DFT results

Calculations on a neutral V<sub>Zr</sub> center (14-fold site) in Zr<sub>3</sub>PtN (space group Cmcm) (30-atom cell, chemical potentials of the pure elements) with hybrid DFT (HSE06) (remark: doubtful: it includes the strain energy of another functional's geometry) yield a defect formation enthalpy ΔH<sub>f</sub> of 4.30 eV.
With DFT (r2SCAN), we obtain for a neutral V<sub>Ag</sub> center in Rb<sub>2</sub>AgBr<sub>3</sub> (space group Pnma) (48-atom cell, chemical potentials of the pure elements) a defect formation enthalpy ΔH<sub>f</sub> of 1.60 eV.
Calculations on a neutral W<sub>Ti</sub> center in Ti<sub>2</sub>WAl (space group P4/mmm) (32-atom cell, chemical potentials of the pure elements) with r2SCAN+SOC yield a defect formation enthalpy ΔH<sub>f</sub> of 0.52 eV.
With DFT (r2SCAN), we obtain for a neutral V<sub>In</sub> center (site 1 of 4) in ScIn<sub>4</sub>GaN<sub>6</sub> (space group Cm) (36-atom cell, chemical potentials of the pure elements) a defect formation enthalpy ΔH<sub>f</sub> of 6.31 eV.
Calculations on a neutral Ni<sub>Cu</sub> center (next to 12 Cu) in NiCu<sub>3</sub> (space group P4/mmm) (in the nickel-rich limit, using a cell of 32 atoms) with BEEF-vdW (remark: doubtful: it includes the strain energy of another functional's geometry) yield a defect formation enthalpy ΔH<sub>f</sub> of 0.06 eV.
Calculations on a neutral V<sub>Ba</sub> center in ordered Ba<sub>0.5</sub>Sr<sub>0.5</sub>Ge (space group Pmc2<sub>1</sub>) (32-atom cell, chemical potentials of the pure elements) with SevenNet-0 (machine-learned potential) yield a defect formation enthalpy ΔH<sub>f</sub> of 1.77 eV.
Calculations on a neutral Al-on-As antisite in Al2PAs (space group Pca21) (32-atom cell, from the pure elements) with PET-OMat-S+D3(BJ) (machine-learned potential) yield a defect formation enthalpy ΔH<sub>f</sub> of 2.33 eV.
Calculations on a neutral N<sub>i</sub> center in Th<sub>3</sub>N<sub>4</sub> (trithorium tetranitride) (space group R-3m) (in the nitrogen-rich limit, using a cell of 28 atoms) with optB88-vdW (remark: doubtful: it includes the strain energy of another functional's geometry) yield a defect formation enthalpy ΔH<sub>f</sub> of 1.99 eV.
Calculations on a neutral H<sub>i</sub> center in TiHf<sub>5</sub>C<sub>5</sub>N (space group P2/m) (24-atom cell, chemical potentials of the pure elements) with r2SCAN-L (remark: doubtful: it includes the strain energy of another functional's geometry) yield a defect formation enthalpy ΔH<sub>f</sub> of 1.11 eV.
With DFT (r2SCAN), we obtain for a neutral Ge<sub>Si</sub> center in ordered Mn<sub>5</sub>Ge<sub>1.5</sub>Si<sub>1.5</sub> (space group P-62m) (32-atom cell, chemical potentials of the pure elements) a defect formation enthalpy ΔH<sub>f</sub> of 0.45 eV.
With hybrid DFT (HSE06), we obtain for a neutral Mn<sub>Hf</sub> center in Hf<sub>2</sub>MnPd<sub>9</sub> (space group P4/mmm) (24-atom cell, chemical potentials of the pure elements) (remark: doubtful: it includes the strain energy of another functional's geometry) a defect formation enthalpy ΔH<sub>f</sub> of 2.40 eV.
Calculations on a neutral Ge vacancy in SnGeSi6 (space group Amm2) (64-atom cell, from the pure elements) with PET-OMAD-S (machine-learned potential) yield a defect formation enthalpy ΔH<sub>f</sub> of 2.79 eV.